Calculated properties

When Ag$_{3}$Cd$_{2}$Sr (space group P6/mmm) is calculated with SCAN, the density of states within about 0.2 eV of the Fermi energy is 0.292 states/eV per atom.
When ordered Hg$_{0.5}$Zn$_{0.5}$Se$_{0.75}$Te$_{0.25}$ (space group Cm) (+2.4% (001) biaxial strain, out-of-plane dimension fixed) is calculated with Stillinger-Weber (force field), the lowest optical-branch frequency at the BZ center (negative for an imaginary mode) is 56.12 cm⁻¹.
We ran DSH on InO$_{2}$SY (space group P4mm) and found that its computed E$_{g}$^dir is 3.960 eV.
When AgCo$_{3}$NbNi (space group R3m) ((0001) biaxial strain, ε = +0.75%) is calculated with r²SCAN, the density of states within about 0.2 eV of the Fermi energy is 0.836 states/eV per atom, the spin polarization ratio near the Fermi energy is -34.09 %, the largest on-site spin moment is 1.672 μB, the strain energy is 1.851 meV per atom and the mean in-plane stress (negative in compression) is 2.965 GPa.
We ran r²SCAN on AgSe$_{3}$SrY (space group Cmcm) and found that its volume per atom is 25.8 Å^3/atom.
When Hf$_{2}$Se$_{8}$SnZr (space group C2/m) is calculated with rVV10, the lowest optical-branch frequency at the BZ center (negative for an imaginary mode) is 25.69 cm⁻¹.
When BaCuSe$_{3}$Y (space group Cmcm) ((001) biaxial strain, ε = -2%) is calculated with r²SCAN, the volume per atom is 25.2 Å^3/atom.
We ran GGA-PBEsol on CuMoRh$_{2}$ (space group Pmmm) and found that its volume per atom is 13.4 Å^3/atom.
When W2IrCuAl2 (space group F222) is calculated with DFT-LDA, the density of states within about 0.2 eV of the Fermi energy is 0.395 states/eV per atom.
When CaHfPt$_{2}$Ti (space group I$\bar{4}$m2) is calculated with PET-OMAD-S (machine-learned potential), the bulk modulus K is 117 GPa.
When Br$_{2}$CsFGe (space group P2$_{1}$/m) is calculated with WC, the computed band gap is 2.74 eV.
We ran rev-vdW-DF2 on Al$_{2}$O$_{6}$SnZn (space group P$\bar{3}$m1) ((0001) biaxial strain, ε = +0.8%) and found that its lowest optical-branch frequency at the BZ center (negative for an imaginary mode) is 59.32 cm⁻¹.
When CdPt$_{5}$Sb (space group P4/mmm) is calculated with r²SCAN, the density of states within about 0.2 eV of the Fermi energy is 0.390 states/eV per atom.
We ran DFT-LDA on CHf$_{2}$InTi (space group P4/mmm) and found that its volume per atom is 16.4 Å^3/atom.
We ran r²SCAN on Ga$_{2}$Hg$_{2}$O$_{5}$ (space group R3m) and found that its volumetric mass density is 8.934 g/cm^3, its mean nearest-neighbour (NN) spacing is 2.045 Å, its a is 3.244 Å, its cell length c is 37.96 Å and its average nearest-neighbor distance at the 4-coordinate Hg site is 2.227 Å.
When ScZr$_{2}$ (space group I4/mmm) is calculated with GGA-PBEsol (remark: doubtful), the ρ(300 K) is 84.4 μΩ-cm.
When Al$_{2}$PtRu$_{3}$Ti$_{2}$ (space group P4/mmm) is calculated with r²SCAN, the phonon-limited in-plane resistivity ρ$_{ab}$ at 300 K is 15.30 μΩ-cm, the c-axis ρ$_{e}$-ph at 300 K is 46.46 μΩ-cm, the electron-phonon coupling strength λ is 0.203 and the mean free path l$_{e}$ of conduction electrons at 300 K is 16.93 nm.
We ran GGA-PBEsol on MgO$_{8}$Sb$_{4}$ (space group P$\bar{1}$) and found that its lowest optical-branch frequency at the BZ center (negative for an imaginary mode) is -121.9 cm⁻¹, its mean high-frequency relative permittivity is 6.285 and its polarization-averaged long-wavelength refractive index is 2.507.
We ran HSE on La2CuAsS5 (space group Ima2) and found that its volume per atom is 21.1 Å^3/atom.
We ran rSCAN on NaSTeY (space group R3m) (remark: doubtful: it includes the strain energy of another functional's geometry) and found that its ΔH$_{f}$ is -1.77 eV per atom.
When CaPt3Si (space group I4mm) is calculated with GGA-PBEsol (remark: without LO-TO splitting), the highest phonon wavenumber at q = 0 (without LO–TO splitting) is 476 cm⁻¹.
We ran HSE on BaRh$_{2}$Sn (space group R$\bar{3}$m) and found that its computed band gap is 0.00 eV.
We ran vdW-DF-C09 on Fe$_{3}$MoSi$_{2}$ (space group P4/mmm) (+0.8% [001] uniaxial strain) and found that its volume per atom is 11.1 Å^3/atom.
We ran r²SCAN+D4 on Al$_{4}$CdO$_{7}$ (space group C2/c) and found that its static dielectric constant κ is 9.8.
We ran r²SCAN on CSn$_{7}$ (space group Amm2) and found that its density of states within about 0.2 eV of the Fermi energy is 0.267 states/eV per atom.
When Br$_{4}$In$_{2}$Se (space group I4/mmm) is calculated with LAK, the volume per atom is 37.1 Å^3/atom.
When ordered Pt$_{5}$Si$_{0.5}$Ge$_{0.5}$ (space group P$\bar{1}$) is calculated with HSE (remark: doubtful: the cells may differ in a second way, such as a distortion that only some of them made, so their differences needn't come from the stated change), the volume per atom is 15.2 Å^3/atom.
When OSr (space group P6$_{3}$/mmc) (starting from the wurtzite structure) is calculated with GGA-PBEsol, the computed band gap is 2.61 eV. Experiment gives OSr (Fm-3m) a band gap of 5.8 eV.
We ran sX-LDA on K2HOCl (space group P21/m) (+1% uniaxial strain along [001]) and found that its computed E$_{g}$^dir is 5.027 eV.
When KNa$_{2}$P (space group Fm$\bar{3}$m) is calculated with MN15, the volume per atom is 23.8 Å^3/atom.
When trigonal AgC2N3 (space group P3121) is calculated with GGA-PBEsol (remark: without LO-TO splitting), the highest phonon wavenumber at q = 0 (without LO–TO splitting) is 2376 cm⁻¹.
When RuRhPtAl3 (space group Amm2) is calculated with GGA-PBEsol, the elastic-constant Debye temperature T$_{D}$ is 469.1 K.